First-principles data

TlCaP₃O₉ [P-6c2] was studied in r²SCAN + spin-orbit coupling, where its valence spin splitting equals 9 meV and its conduction spin splitting equals 0.00 meV.
Sr4PtAsO [I4mm] was studied in r²SCAN+rVV10, where its calculated band gap equals 0.00 eV.
Sr₂Cu₃AgSn₄ [P-4m2] was studied in DFT (r2SCAN), where its interband ε2 (0.5 eV) equals 51, its interband ε2 (0.75 eV) equals 31, its interband ε2 (1 eV) equals 18, its interband ε2 (1.25 eV) equals 24, its interband ε2 (1.5 eV) equals 15 and its interband ε2 (2 eV) equals 7.3.
AgMgNiCl6 [C2/c] was studied in r²SCAN+U, where its states at the Fermi level equals 0.080 per eV per atom.